{"compound": "Na2TlFeO4", "space_group": "P2/m, no. 10", "method": "r²SCAN+U", "nearest-neighbour Fe–O distance [Å]": 2.07, "nearest-neighbour Tl–O distance [Å]": 2.26, "nearest-neighbour Na–O distance [Å]": 2.35}
{"compound": "In2As", "space_group": "P-3m1, no. 164", "method": "r²SCAN+rVV10", "nearest-neighbour In–As distance [Å]": 2.81}
{"compound": "GaVO4", "space_group": "Pnc2", "method": "DFT (r2SCAN)", "nearest-neighbour V–O distance [Å]": 1.71, "nearest-neighbour Ga–O distance [Å]": 1.95}
{"compound": "TcOCl2", "space_group": "Immm", "method": "r²SCAN+rVV10", "nearest-neighbour Tc–O distance [Å]": 1.84, "nearest-neighbour Tc–Cl distance [Å]": 2.41}
{"compound": "CeTcPO", "space_group": "P4/nmm, no. 129", "method": "DFT (r2SCAN)", "nearest-neighbour Ce–O distance [Å]": 2.34, "nearest-neighbour Tc–P distance [Å]": 2.36}
{"compound": "Ba5Ga2Sb", "space_group": "I4/mcm, no. 140", "method": "DFT (r2SCAN)", "smallest gallium–gallium separation d_min [Å]": 2.57, "nearest-neighbour Ba–Ga distance [Å]": 3.49, "nearest-neighbour Ba–Sb distance [Å]": 3.72}
{"compound": "La2NiRh2Si3", "space_group": "Amm2, no. 38", "method": "DFT (r2SCAN)", "nearest-neighbour Ni–Si distance [Å]": 2.37, "nearest-neighbour Rh–Si distance [Å]": 2.40, "nearest-neighbour La–Si distance [Å]": 3.10}
{"compound": "Hf3Ti3CoTe2", "space_group": "P-62m, no. 189", "method": "DFT (r2SCAN)", "nearest-neighbour Hf–Co distance [Å]": 2.51, "nearest-neighbour Ti–Te distance [Å]": 2.88}
{"compound": "FrLa3F10", "space_group": "Fm-3m", "method": "DFT (r2SCAN)", "nearest-neighbour La–F distance [Å]": 2.37, "nearest-neighbour Fr–F distance [Å]": 3.04}
{"compound": "C15H13MnN2O4", "space_group": "P-1", "method": "r²SCAN+rVV10", "nearest-neighbour H–C distance [Å]": 1.08, "nearest-neighbour C–O distance [Å]": 1.16, "nearest-neighbour N–C distance [Å]": 1.34, "nearest-neighbour Mn–C distance [Å]": 1.77}
{"compound": "KAlP", "space_group": "C2/m", "method": "DFT (r2SCAN)", "nearest-neighbour Al–P distance [Å]": 2.44, "nearest-neighbour K–P distance [Å]": 3.09}
{"compound": "Ba2Sr6Cu5Co3O24", "space_group": "P2, no. 3", "method": "r²SCAN+U", "nearest-neighbour Co–O distance [Å]": 1.81, "nearest-neighbour Cu–O distance [Å]": 1.91, "nearest-neighbour Sr–O distance [Å]": 2.62, "nearest-neighbour Ba–O distance [Å]": 2.71}